At the r2SCAN level, tetragonal Sc2CS [P-4m2, No. 115] shows a DOS near E_F (about ±0.2 eV) of 0.092 states/eV per atom.

At the rVV10 level, V2ReS4Se2 [P3m1] shows a DOS near E_F (about ±0.2 eV) of 0.705 states/eV per atom, a spin polarization ratio near the Fermi energy of -34.97 % and a largest atomic spin magnetic moment of 0.755 μ_B.